Compound & System & Theory & Remark & Result \\
\hline
α-cristobalite SiO2(101) with 4.9 single silanols per nm² & band of the O-H stretch of OH bonded to Si (one mode per cell) at the reacting site after the step O-HfCl3* + H2 → O-HfHCl2* + HCl (earlier: HfCl4 binds at O-H and loses Cl as HCl), 1.6 nm² cell & PBEsol & such values missed their lab check in r2SCAN+rVV10; the product may have lower forms & harmonic wavenumber 3373 1/cm \\
amorphous Ga-Zn-O with Ga:Zn = 2:1 & O atom (bonded to 3 Ga; 3.03 Å from the defect) at interstitial H (charge -1; as a hydroxyl; nearest metals Ga at 2.4 Å, Ga at 2.5 Å, Ga at 2.6 Å, Ga at 2.8 Å and Zn at 3.0 Å) & LAK on r2SCAN geometries & such values missed their lab check; a learned potential made the glass; metals trap two of the electrons; includes a lasting rearrangement of the glass & nuclear quadrupole coupling constant C_Q of ¹⁷O 5.52 MHz \\
4H-CSi & C–F complex (C_Si–F_C), 4H polytype, charge +2, Cs symmetry, local vibrational mode: the highest of 3, mostly of atoms other than the defect's C and F, in a phonon gap & HSE06 at r2SCAN's lattice & its lab check passed, but had no case like this & harmonic wavenumber 712 1/cm \\
bare Ru(0001) substrate & ordered monolayer of the sulfonic acid C10H5F17O3S (R-SO3H → RSO3* + ½ H2, R = 1H,1H,2H,2H-perfluorodecyl), packing density 2.65 molecules/nm², 1 per supercell & r2SCAN+rVV10 on rev-vdW-DF2 geometries & not checked against measurements & grafting energy per molecule from the vapour onto the ungrafted surface (favourable when negative) -2.87 eV; substrate work function before coating 5.18 eV \\
Ir(acac)(CO)₂* → Ir(CO)₂* + acac* on Ir(100) & acac: acetylacetonate & harmonic transition-state theory on rev-vdW-DF2 & this method missed its lab check on barriers; it probably has a faster way to split; only an estimate, as no saddle converged & 200 °C forward rate constant, log10(k/s⁻¹) 7.7; 300 °C forward rate constant, log10(k/s⁻¹) 8.7; 400 °C forward rate constant, log10(k/s⁻¹) 9.5; log10(k_rev/s⁻¹) at 300 °C, per site at unit coverages 3.4; log10 of the reactive sticking coefficient at 300 °C 0.0 \\
gas-phase silylation reaction Co(CH₂CHCH₂)(CO)₃ + Si₂Cl₆ → Co(SiCl₃)(CO)₃ + SiCl₃CH₂CHCH₂ & - & CCSD(T)//ωB97X-D3(BJ) & not checked against measurements; a large T1 diagnostic; an atom bridges the metal and another atom in the product & heat of reaction ΔH at 298 K 11.2 kJ mol⁻¹ \\
β-Si₃N₄(0001) with NH₂ and NH coverages of 6.0 and 6.0 nm⁻² & etch step (*N)2(*NH)Zr(NH2) + HF(g) + H2O(g) → (*N)2(*NH)ZrF + H2O(g) + NH3(g) (HF replacing NH2, with H2O as the proton's relay; Zr in place of the reacting Si atom; the site also has a dative bond to *NH), 1.50 nm² supercell & r2SCAN+rVV10 & - & length of the new zirconium–fluorine bond in the reaction product 1.98 Å \\
InGaZnO₄ in the amorphous phase & nearest metal to an H on metal at interstitial H (charge -1) & LAK ΔSCF on r2SCAN geometries & not checked against measurements; a learned potential made the glass; some sites include a lasting rearrangement of the glass; most sites probably have a lower form & dispersion (1 s.d.) of indium 3d core-level shifts among the 17 such sites occupied by indium 0.22 eV; dispersion (1 s.d.) of zinc 2p core-level shifts among the 31 such sites occupied by zinc 0.25 eV \\